r2SCAN predicts that TlAgV2O6 [C2/c] has a bulk/shear modulus ratio of 3.29, a speed of longitudinal sound waves of 3.41 km/s, a v_t of 1.59 km/s, a mean acoustic wave velocity of 1.79 km/s, a Debye temperature θ_D of 213 K and a κ_min of 0.59 W/(m K).

r2SCAN + SOC predicts that MnPt5 [Cmmm, #65] has a magnetocrystalline anisotropy constant of 2.74 MJ/m³, an E_MCA of 1.6 meV per magnetic atom, an anisotropy field of 10 T, a magnetic hardness parameter √(K/(μ₀M_s²)) of 2.81, an upper bound on (BH)_max of 87 kJ/m³ and a μ₀M_spin of 0.66 T.

r2SCAN gives Cu2GaSbS4 [Pmn21, #31] a crystallographic density D_x of 4.47 g cm⁻³.

r2SCAN+rVV10 shifted to the HSE06 gap predicts that RbBaUSe4 [I4mm] has a refractive index in the long-wavelength limit of 2.50, a high-frequency dielectric constant of 6.26, a 589 nm refractive index of 3.41, a long-wavelength birefringence of 0.020, a birefringence value (Δn) at λ = 589 nm of 0.836 and an absorption threshold for vertical transitions at α = 1 μm⁻¹ of 1.72 eV.